First-principles data

1. W-doped 2H-MoSe<sub>2</sub> (P63/mmc) with 4.17% of Mo sites substituted (6.7×10²⁰ cm⁻³), layered bulk, neutral dopants in a periodic supercell, undoped r2SCAN+rVV10 lattice parameters, without SOC: LAK on r2SCAN+rVV10 geometries (remark: not checked against measurements) energy of the conduction valley at 0.25 of the way from K to H relative to the band edge (undoped host) 0.172 eV, change on doping in the energy of the conduction valley at 0.25 of the way from K to H relative to the band edge 0.004 eV, depth of the valence valley at K below the valence band edge (undoped host) 0.315 eV, change on doping in the depth of the valence valley at K below the valence band edge -0.004 eV
2. Zr-doped 2H-MoSe<sub>2</sub> (P63/mmc) with 4.17% of Mo sites substituted (6.7×10²⁰ cm⁻³), layered bulk, neutral dopants in a periodic supercell, undoped r2SCAN+rVV10 lattice parameters, without SOC: HSE06 on r2SCAN+rVV10 geometries (remark: not checked against measurements; its carriers are neither clearly free nor bound) energy of the conduction valley at 0.25 of the way from K to H relative to the band edge (undoped host) 0.170 eV, change on doping in the energy of the conduction valley at 0.25 of the way from K to H relative to the band edge 0.018 eV, depth of the valence valley at K below the valence band edge (undoped host) 0.272 eV
3. 2H-MoSe2 (P63/mmc) with Ge on 2.08% of the Se sites (6.7×10²⁰ cm⁻³), bulk layered crystal, periodic array of neutral dopants, at the undoped r2SCAN+rVV10 lattice, no spin-orbit coupling: TASK on r2SCAN+rVV10 geometries (remark: not checked against measurements) energy of the conduction valley at 0.25 of the way from K to H relative to the band edge (undoped host) 0.033 eV, change on doping in the energy of the conduction valley at 0.25 of the way from K to H relative to the band edge 0.002 eV, depth of the valence valley at K below the valence band edge (undoped host) 0.329 eV, change on doping in the depth of the valence valley at K below the valence band edge -0.182 eV
4. 2H-MoSe2 (P63/mmc) with F on 2.08% of the Se sites (6.7×10²⁰ cm⁻³), bulk layered crystal, periodic array of neutral dopants, at the undoped r2SCAN+rVV10 lattice, site symmetry m, no spin-orbit coupling: r2SCAN on r2SCAN+rVV10 geometries (remark: not checked against measurements; another form is close in energy, and other methods may prefer it) energy of the conduction valley at 0.25 of the way from K to H relative to the band edge (undoped host) 0.179 eV, change on doping in the energy of the conduction valley at 0.25 of the way from K to H relative to the band edge -0.007 eV, depth of the valence valley at K below the valence band edge (undoped host) 0.322 eV, change on doping in the depth of the valence valley at K below the valence band edge 0.005 eV